{"formula": "PdBa", "sg": "#63", "xc": "DFT-r2SCAN", "real relative permittivity (n² − k²) at 633 nm": 3.4, "optical dielectric constant (imaginary part, 633 nm)": 12}
{"formula": "AlPdIrZr", "sg": "#216", "xc": "DFT-r2SCAN", "L* value": 68, "CIE a*": 1, "colour coordinate b*": 4, "C*_ab": 5}
{"formula": "Sc₅SbTe₅", "sg": "#12", "xc": "r2SCAN+rVV10", "electric field gradient V_zz at Sb [×10²¹ V/m²]": 3.05, "EFG asymmetry parameter η at the Sb site": 0.10, "magnitude of e²qQ/h at the Sb site [MHz]": 40.0, "highest Sb NQR frequency [MHz]": 12.0}
{"formula": "Ba3CoMn2O9", "sg": "C2/m", "xc": "r2SCAN+U", "G [GPa]": 67.2, "modulus of elasticity [GPa]": 170, "ν": 0.26, "volumetric mass density [g/cc]": 6.24, "bulk modulus of elasticity [GPa]": 120, "universal anisotropy": 0.47}
{"formula": "La2Rh5InSi2", "sg": "P4/mbm", "xc": "DFT-r2SCAN", "resistivity–mean free path product along the worst axis [×10⁻¹⁶ Ω m²]": 56.5}
{"formula": "Y₄BS₃", "sg": "#65", "xc": "DFT-r2SCAN", "closest Y–B contact distance [Å]": 2.58, "closest Y–S contact distance [Å]": 2.76}
{"formula": "Zn2(PO4)F", "sg": "C2/c", "xc": "DFT-r2SCAN", "stiffness coefficient c11 [GPa]": 211, "stiffness coefficient c12 [GPa]": 112, "stiffness coefficient c13 [GPa]": 107, "stiffness coefficient c22 [GPa]": 183, "stiffness coefficient c23 [GPa]": 87.2, "stiffness coefficient c33 [GPa]": 214}
{"formula": "SnAl₂Ir₂RhY₃", "sg": "#38", "xc": "DFT-r2SCAN", "real relative permittivity (n² − k²) at 633 nm": 2.3, "optical dielectric constant (imaginary part, 633 nm)": 13}
{"formula": "zinc metatitanate", "sg": "#36", "xc": "DFT-r2SCAN", "computed bandgap [eV]": 2.79, "experiment": "ZnTiO3 (R-3): band gap 3.06 eV"}
{"formula": "In₄Rh₃Ni", "sg": "#139", "xc": "DFT-r2SCAN", "plasma frequency [eV]": 4.98, "Fermi-surface rms average of v_F [×10⁵ m/s]": 5.40, "product of electrical resistivity ρ and carrier mean free path λ [×10⁻¹⁶ Ω m²]": 12.2, "smallest principal plasma frequency [eV]": 4.10, "Drude plasma energy (maximum over directions) [eV]": 5.36, "product of resistivity and electron mean free path along the most favourable axis [×10⁻¹⁶ Ω m²]": 10.0}
{"formula": "Cd2Sb2O7", "sg": "Imma", "xc": "DFT-r2SCAN", "electron effective mass m* [m_0]": 0.23}
{"formula": "6H-Ru₂LuBa₃O₉", "xc": "r2SCAN + spin-orbit coupling", "MCA constant [MJ/m³]": -3.41, "E_MAE [meV per magnetic atom]": -2.3}
{"formula": "Zn₃AuLa₂", "sg": "#25", "xc": "DFT-r2SCAN", "Zn 3d orbital occupancy per atom": 9.9, "barycentre of the filled part of the Zn 3d band referenced to the Fermi energy [eV]": -7.35}
{"formula": "C₆H₇BrO₄", "sg": "#4", "xc": "r2SCAN+rVV10 shifted to the HSE06 gap", "refractive index along the b axis at 589 nm": 1.65, "n (λ = 589 nm, E at 37° to a)": 1.68, "refractive index at 25° from [001] at a wavelength of 589 nm": 1.72}
{"formula": "Sr₈P₅H", "sg": "#82", "xc": "r2SCAN+rVV10", "E_hull [meV/atom]": 28, "atomization energy per atom [eV/atom]": 3.76, "volumetric mass density [g/cc]": 3.66}
{"formula": "C₇H₇CaNO₆", "sg": "#15", "xc": "r2SCAN+rVV10", "mean Bader basin volume V_Bader of Ca [Å³]": 12.0, "mean Bader basin volume V_Bader of C [Å³]": 8.4, "mean Bader basin volume V_Bader of O [Å³]": 18.1, "mean Bader basin volume V_Bader of N [Å³]": 15.1, "mean Bader basin volume V_Bader of H [Å³]": 3.3}